Calculated properties

V on Mg's site in MgGa2SiN4 (space group I-42m) (in the growth that favours it most) was studied in r²SCAN with HSE06 band edges, where its formation energy with Fermi level in mid gap equals 0.66 eV. A Cl_O center in Ba5Bi2O10 (space group Cc) (Wyckoff position 4a at (0.45, 0.42, 0.37), chemical potentials set by the host's decomposition phases) was studied in r²SCAN with HSE06 band edges (remark: further charges may be stable), where its formation energy with Fermi level in mid gap equals -0.23 eV. A Mn_Na center in KNaS (space group Pnma) (growth conditions most conducive to defect formation) was studied in r²SCAN with HSE06 band edges (remark: further charges may be stable), where its formation energy with Fermi level in mid gap equals 0.08 eV. Within r²SCAN with HSE06 band edges, Cl on O's site in Sr6TiO8 (space group Fm-3m) (site 24e at 0.2 0 0, in the growth that favours it most) (remark: further charges may be stable) is found to have a formation energy with Fermi level in mid gap of -1.38 eV. Interstitial Bi in BiTa7O19 (space group P-6c2) (in the growth that favours it most) was studied in r²SCAN with HSE06 band edges (remark: further charges may be stable), where its formation energy with Fermi level in mid gap equals -0.47 eV. Within r²SCAN with HSE06 band edges, a H_i center in BaTa2O6 (barium metatantalate) (space group P-31m) (growth conditions most conducive to defect formation) is found to have a formation energy with Fermi level in mid gap of 0.56 eV. A Sn_Mg center in ilmenite magnesium metastannate (growth conditions most conducive to defect formation) was studied in r²SCAN with HSE06 band edges (remark: further charges may be stable), where its formation energy with Fermi level in mid gap equals -1.38 eV. An Al_Ti center in ordered Hf0.875Ti0.125O2 (space group P1) (growth conditions most conducive to defect formation) was studied in r²SCAN with HSE06 band edges, where its formation energy with Fermi level in mid gap equals 0.83 eV.